First-principles data

## Ba2B4Se13 in P21/c, No. 14, B vacancy (V_B), Wyckoff 4e, fractional coordinates (0.48, 0.73, 0.4), defect formation energy minimized over allowed chemical potentials
r²SCAN with HSE06 band edges results
remark: further charges may be stable
defect formation energy ΔHD,q (q = +2, EF = EV): 1.50 eV
defect formation energy ΔHD,q (q = +1, EF = EV): 0.78 eV
defect formation energy ΔHD,q (q = 0, EF = EV): 1.47 eV
defect formation energy ΔHD,q (q = -1, EF = EV): 2.53 eV
defect formation energy ΔHD,q (q = -2, EF = EV): 4.25 eV
defect formation energy ΔHD,q (q = -3, EF = EV): 6.54 eV

## HfTi5C5(0 1 0) surface in C2/m, No. 12, terminated by HfTi5C5 over HfTi5C5
r2SCAN results
scalar surface stress ½ Tr f (positive if tensile): 3.0 N/m

## Cu2In2SeS3(0 0 1) surface in C2, No. 5, terminated by S over In, from the bulk band edges
r2SCAN results
electron affinity: 5.01 eV

## Rb2NaHoF6 in I4/m, No. 87, F interstitial (F_i)
r²SCAN with HSE06 band edges results
remark: 4f levels left out
(+1/0) level relative to the valence band maximum: 0.74 eV
(+1/0) level's depth below the conduction band minimum: 8.15 eV
(0/-1) level relative to the valence band maximum: 2.59 eV
(0/-1) level's depth below the conduction band minimum: 6.30 eV

## Zr3Zn3N in Fd-3m, No. 227, neutral Zn vacancy (V_Zn), 32e site (0.21, 0.21, 0.21), under Zn-rich conditions
r2SCAN results
ΔEf without atomic relaxation: 2.28 eV

## HfZrO4 in Pc, C on O's site next to La on Zr's site, an ordered alloy
r2SCAN results
remark: the host may rearrange around C_O–La_Zr(+3); the host may rearrange around C_O(+4)
complex binding energy (positive means attraction) for (C_O-La_Zr)^+3 formed from C_O^+4 + La_Zr^-1: 0.94 eV

## KNH2 in P21/m, (111) surface, ending in H over N
r²SCAN+rVV10 results
onset of empty surface states below the bulk CB edge: 0.41 eV
scalar surface stress ½ Tr f (positive if tensile): 0.1 N/m

## Mg3BiN in Pm-3m, N on Bi's site
r²SCAN with HSE06 band edges results
300 K emission peak width (FWHM) for capture of a CBM electron by the +2 charge state: 0.30 eV

## MgRu2Ga2(2 1 0) surface in P4/mbm, No. 127, terminated by Mg over Ga and, on the other side, terminated by Ga over Ga and Ru
r2SCAN results
average surface energy: 1.71 J/m2
average isotropic surface stress (positive = tensile): 2.3 N/m

## ZnBeSi2N4 in I-4, No. 82, Be vacancy (V_Be)
r²SCAN with HSE06 band edges results
remark: further charges may be stable
no. of unpaired electrons for defect charge +1: 3
no. of unpaired electrons for defect charge 0: 2
no. of unpaired electrons for defect charge -1: 1
no. of unpaired electrons for defect charge -2: 0.00

## theta-Al2O3 in C2/m, F on O's site next to Hf on Al's site
PBE0 results
(+2/0) level relative to the valence band maximum: 5.23 eV
(0/-1) level relative to the valence band maximum: 5.73 eV
(-1/-2) level relative to the valence band maximum: 6.47 eV

## Rh6GaAl5(0 0 1) surface in Cmmm, No. 65, terminated by a half layer of GaAl2 over 3 Rh
r2SCAN results
surface energy γ: 2.26 J/m2